Simulation summary

Experiment gives unstrained Mn2B (phase not stated) a band gap of 0 eV (a metal, no gap).
Q: What does HSE06 give for tetragonal dimanganese boride (space group I4/mcm, #140) (+2% biaxial strain in the (100) plane, other dimensions held)?
A: The calculated band gap is 0.00 eV.

Q: What does PBEsol give for Mg2AgInSe4 (space group I-42m) (remark: doubtful)?
A: The mean electronic relative permittivity is 6.709 and the long-wavelength refractive index (mean over directions) is 2.590.

Q: What does PBEsol give for orthorhombic Ca3Te2Se (space group Immm, #71)?
A: The calculated band gap is 1.36 eV.

Task: estimate the PBEsol result for TaPt8 (space group I4/mmm) (+1.6% uniaxial strain along [100], other dimensions held).
Answer: lowest optical phonon at the zone centre (negative if imaginary) 83.68 cm⁻¹